DFT results

When Ru2FeSi in Fm-3m is calculated with the RPA on formation and cohesion (on r2SCAN's orbitals), the atomisation energy per atom within the random phase approximation (RPA) is 5.85 eV atom⁻¹ and the RPA formation energy is -0.395 eV atom⁻¹.
We ran r2SCAN+U on Ag2 Ba1 Mn1 O8 V2 in P$\bar{3}$ and found that its E(lowest collinear) − E(spin spiral) is 0.0 meV per magnetic atom, its deviation from collinearity of the nearest mutually rotated spins in the spin spiral is 0.00 ° and its spin rotation per unit length along the spiral propagation direction is 0 ° per nm.
We ran DFT (r2SCAN) on Mo2AsS2 in P21/m and found that its density ρ is 6.37 g/cm^3, its energy above the convex hull of competing phases is 42 meV/atom, its cohesive energy (E$_{coh}$) is 4.68 eV atom⁻¹ and its density of states at the Fermi level is 0.32 per eV per atom.
We ran DFT (r2SCAN) on Co3 O6 Sr1 in Cmcm and found that its density ρ is 5.08 g/cm^3, its energy above the convex hull of competing phases is -31 meV/atom, its cohesive energy (E$_{coh}$) is 5.01 eV atom⁻¹ and its density of states at the Fermi level is 0.22 per eV per atom.